Computed values

[r²SCAN] monoclinic ScInGaN₃ (C2), neutral indium vacancy defect (Vac_In) (site 1 of 2), 36-site supercell: mean outward NN displacement Δr around the defect = 0.090 Å, maximum displacement of a host atom from its unrelaxed position = 0.450 Å
[r²SCAN] monoclinic Mo₂P₃As (Cm), neutral antisite arsenic on the phosphorus sublattice (As_P) (next to 1 As and 4 Mo), 36-site supercell: mean outward NN displacement Δr around the defect = 0.052 Å, maximum displacement of a host atom from its unrelaxed position = 0.129 Å
[r²SCAN] rhombohedral WPt₅ (R32), neutral platinum vacancy defect (Vac_Pt) (next to 9 Pt and 3 W), 24-site supercell: mean outward NN displacement Δr around the defect = -0.059 Å, maximum displacement of a host atom from its unrelaxed position = 0.124 Å
[r²SCAN] In3AsSb2 (P3m1), neutral Sb vacancy (site 2 of 4), 36-atom cell: mean outward NN displacement Δr around the defect = -0.369 Å, maximum displacement of a host atom from its unrelaxed position = 0.582 Å
[r²SCAN] trigonal Nb₃V₂C₂N₃ (P3m1), neutral niobium vacancy defect (Va_Nb) (site 3 of 3), 40-site supercell: mean outward NN displacement Δr around the defect = 0.099 Å, maximum displacement of a host atom from its unrelaxed position = 0.135 Å
[HSE] rhombohedral CaBi₂ZrO₆ (R3), neutral bismuth vacancy defect (Vac_Bi) (site 1 of 2), 30-site supercell: mean outward NN displacement Δr around the defect = 0.321 Å, maximum displacement of a host atom from its unrelaxed position = 0.745 Å
[r²SCAN] Zr6NO2 (Pnnm), neutral N vacancy, 36-atom cell: mean outward NN displacement Δr around the defect = 0.052 Å, maximum displacement of a host atom from its unrelaxed position = 0.080 Å
[r²SCAN] Ga2AlBAs4 (Cm), neutral As vacancy (site 4 of 4), 48-atom cell (remark: doubtful: the result may have an error that comes from the set-up or the analysis): mean outward NN displacement Δr around the defect = 0.504 Å
[r²SCAN] tetragonal CdHg₂ZnTe₄ (P-42m), neutral cadmium vacancy defect (Vac_Cd), 32-site supercell: mean outward NN displacement Δr around the defect = -0.256 Å, maximum displacement of a host atom from its unrelaxed position = 0.264 Å
[r²SCAN] cubic HfPdZn₂ (F-43m), neutral zinc vacancy defect (Vac_Zn) (next to 4 Pd and 4 Zn), 32-site supercell: mean outward NN displacement Δr around the defect = -0.041 Å, maximum displacement of a host atom from its unrelaxed position = 0.048 Å
[r²SCAN] cubic Sr₃AlO (Pm-3m), neutral strontium vacancy defect (Vac_Sr), 40-site supercell: mean outward NN displacement Δr around the defect = 0.157 Å, maximum displacement of a host atom from its unrelaxed position = 0.199 Å
[HSE] monoclinic Mg₂Hg₂ZnS₅ (Cm), neutral antisite mercury on the sulfur sublattice (Hg_S) (next to 1 Hg and 3 Mg), 30-site supercell: mean outward NN displacement Δr around the defect = -0.007 Å, maximum displacement of a host atom from its unrelaxed position = 0.970 Å
[r²SCAN] trigonal Cd₂SnS₂Se (P3m1), neutral antisite sulfur on the tin sublattice (S_Sn), 24-site supercell: mean outward NN displacement Δr around the defect = 0.005 Å, maximum displacement of a host atom from its unrelaxed position = 0.458 Å
[r²SCAN] monoclinic Zr₃Ta₂Ti₃Si₈ (Pm), neutral titanium vacancy defect (Vac_Ti) (site 2 of 3), 32-site supercell: mean outward NN displacement Δr around the defect = -0.057 Å, maximum displacement of a host atom from its unrelaxed position = 0.123 Å
[r²SCAN] Cs2K2HgAs2 (R-3m), neutral Cs-on-K antisite, 28-atom cell: mean outward NN displacement Δr around the defect = 0.049 Å, maximum displacement of a host atom from its unrelaxed position = 0.133 Å
[r²SCAN] tetragonal ScZr₉In₂ (P4/mmm), neutral zirconium vacancy defect (Vac_Zr) (site 3 of 4), 24-site supercell: mean outward NN displacement Δr around the defect = -0.023 Å, maximum displacement of a host atom from its unrelaxed position = 0.099 Å
[r²SCAN] WPt14Pd (P4/mmm), neutral Pd-on-Pt antisite (site 3 of 5), 32-atom cell: mean outward NN displacement Δr around the defect = -0.001 Å, maximum displacement of a host atom from its unrelaxed position = 0.006 Å
[GGA-PBEsol] YNi11Si (C2/m), neutral Si-on-Ni antisite (next to 12 Ni, 1 Si and 1 Y), 26-atom cell: mean outward NN displacement Δr around the defect = -0.001 Å, maximum displacement of a host atom from its unrelaxed position = 0.149 Å
[r²SCAN] rhombohedral ScAgTe₂ (R3m), neutral tellurium vacancy defect (Vac_Te) (6-fold site), 28-site supercell: mean outward NN displacement Δr around the defect = -0.355 Å, maximum displacement of a host atom from its unrelaxed position = 0.934 Å
[r²SCAN] hexagonal Zr₅Sn₃C (P6₃/mcm), neutral antisite tin on the zirconium sublattice (Sn_Zr) (8-fold site), 36-site supercell: mean outward NN displacement Δr around the defect = 0.040 Å, maximum displacement of a host atom from its unrelaxed position = 0.093 Å
[r²SCAN] Sc3CAs (Cmcm), neutral As vacancy, 30-atom cell: mean outward NN displacement Δr around the defect = 0.023 Å, maximum displacement of a host atom from its unrelaxed position = 0.114 Å
[HSE] V5O12 (P1), neutral V vacancy (site 4 of 5), 34-atom cell (remark: doubtful: the cell, or its vacuum, may be too small for this result): mean outward NN displacement Δr around the defect = 0.344 Å, maximum displacement of a host atom from its unrelaxed position = 0.968 Å
[r²SCAN] cubic V₆RuPd (Pm-3), neutral ruthenium vacancy defect (Va_Ru), 32-site supercell: mean outward NN displacement Δr around the defect = -0.001 Å, maximum displacement of a host atom from its unrelaxed position = 0.011 Å
[r²SCAN] TaPd9Sb2 (P4/mmm), neutral Sb vacancy, 24-atom cell: mean outward NN displacement Δr around the defect = -0.034 Å, maximum displacement of a host atom from its unrelaxed position = 0.127 Å